DFT results

formula; space group; case; functional; remark; result
ScPt9Sn2; P4/mmm; -; HISS; -; electronic DOS in a window of about ±0.4 eV centered on the Fermi energy 0.371 states/eV per atom
HfCuZn; P-62m; (10-10) surface, 11.7 Å film; BLYP; doubtful: it includes the strain energy of another functional's geometry; γ_surf 1.90 J m⁻²
Ca3IrAl3Si2; -; (10-10) film, ca. 12 Å thick, in the ordered crystal's own setting, outermost Ca sites occupied by Mg; BLYP; -; workfunction 3.35 eV
Sn3SiAs4S4; P1; -; DFT (LDA); doubtful; CBM effective mass 0.24 m_e
SrAg2InGa; Imm2; (010) surface, 8.9 Å film; rMS-RPBEl; -; calculated band gap 0.00 eV
MgZr3Pd12; P4/mmm; neutral Zr vacancy (site 1 of 2), 32-atom cell, from the pure elements; MACE-MPA-0 (machine-learned potential); -; formation energy E_f 3.91 eV
Ba2MgCu3Sb4; C222; Li-on-Cu substitution (4-fold site), 1 out of 9; BEEF-vdW; -; electronic DOS in a window of about ±0.4 eV centered on the Fermi energy 0.155 states/eV per atom
ScCo4Sn2Ge4 (001) surface; I-42m; 12.4 Å thick film; DFT-HSE06; -; electronic DOS in a window of about ±0.2 eV centered on the Fermi energy 0.342 states/eV per atom
NbSnPtS6; P3m1; neutral S vacancy (site 2 of 6), 36-atom cell, from the pure elements; DFT-HSE06; doubtful: it includes the strain energy of another functional's geometry; formation energy E_f 1.60 eV
NaLiSeO4 (100) surface; I-4; 10.5 Å thick film; DFT-PBEsol; -; calculated minimum vertical band gap 3.829 eV
Y3Ru2Ni; P4/mmm; -; vdW-DF2; doubtful: it includes the strain energy of another functional's geometry; formation energy -0.50 eV per atom
ZnHg2Te3; Cmc21; -; MACE-MPA-0+D3(BJ) (machine-learned potential); -; compression modulus 43 GPa
Cs2PdH2 (001) surface; Pnnm; 16.3 Å thick film; DFT-r2SCAN; -; EA 0.90 eV
AlIn2GaAs4; P-42m; -; DFT-PBEsol; -; "highest Gamma-point phonon wavenumber of the calculated cell 335.1 1/cm; ΔE_mix vs. P-43m AlGa3As4 and P-43m AlIn3As4 10.43 meV atom⁻¹"
Pt4SSe2Te5; P3m1; neutral Pt monovacancy (site 2 of 4), 36-site supercell, all Δμ = 0 relative to the elemental phases; rVV10; -; formation energy E_f 1.69 eV
Rb4NiO4; C2/m; -; HISS; -; net spin moment 0.22 μB/atom
chalcopyrite CuAlTe2; -; Pb-on-Al substitution, 1 out of 8; DFT-r2SCAN; -; "lattice parameter along the a axis 6.082 Å; c-axis length 12.14 Å; average distance from the impurity site to the 4 nearest atoms 2.968 Å; per-atom volume change ΔV/V0 2.531 %"
BaPt2As2; I4/mmm; Si-on-As substitution, 1 out of 10; DFT-r2SCAN; -; electronic DOS in a window of about ±0.4 eV centered on the Fermi energy 0.419 states/eV per atom
Ga2AlSb3 (10-10) surface; P63mc; 3.7 Å thick film; DFT-PBEsol; -; EA 3.78 eV
Mg2GaGe (010) surface; P21/m; 4.0 Å thick film; SOGGA; -; electronic DOS in a window of about ±0.2 eV centered on the Fermi energy 0.194 states/eV per atom
CoPdAs6; C2/m; -; SG4; -; calculated band gap 0.00 eV
ordered BeSe0.5Te0.5 (110) surface; I-42d; 5.7 Å thick film; PBEsol+D3; -; E_vac − E_VBM 5.72 eV
RbMgSbBr6; P312; -; DFT-HSE06; -; "lattice parameter along the a axis 7.133 Å; c-axis length 7.721 Å; mass per unit volume 3.470 g cm⁻³; mean NN distance 2.793 Å; shortest interatomic distance 2.690 Å"
Ti3CrCN3; R3m; -; DFT-r2SCAN; -; "electronic DOS in a window of about ±0.4 eV centered on the Fermi energy 0.301 states/eV per atom; spin polarisation near the Fermi level -18.25 %; maximum atom-resolved spin moment 2.662 μB"
ordered CdSe0.75Te0.25; Cm; -; DFT-PBEsol; -; CBM effective mass 0.05 m_e
Cd5HgS3Se3; Cm; -; DFT-PBEsol; -; formation energy -0.51 eV per atom
La2CdZnAs2O2; P-4m2; neutral As monovacancy, 32-site supercell, all Δμ = 0 relative to the elemental phases; DFT-PBEsol; doubtful; formation energy E_f 1.49 eV
GeC; P42/mnm; -; r2SCAN+D3(BJ); -; hole conductivity effective mass (directional harmonic mean) 0.555 m_e
ScWN3; P21/m; (001) surface, 7.5 Å film; DFT (LDA); doubtful: it includes the strain energy of another functional's geometry; γ_surf 1.18 J m⁻²
BaMgAuAg (11-20) surface; R3m; 9.5 Å thick film; DFT-HSE06; doubtful: it includes the strain energy of another functional's geometry; γ_surf 0.62 J m⁻²
Pt4Pd3Sb; I4/mmm; -; DFT-r2SCAN; -; "lattice parameter along the a axis 4.014 Å; c-axis length 15.60 Å; mass per unit volume 16.15 g cm⁻³; mean NN distance 2.784 Å; shortest interatomic distance 2.777 Å"
Pb3Sn3Te5Se; C2/m; -; DFT-PBEsol; -; ΔE_mix vs. P-3m1 PbSnTe2 and P-3m1 PbSnSe2 6.399 meV atom⁻¹